Computed values

According to DFT (r2SCAN), LuSc2F9 in R-3, #148 (remark: doubtful: the cell and its end members may not have kept one structure) has an energy of mixing from LuF3 and ScF3 in the P-3m1 structure of 3.234 meV/atom.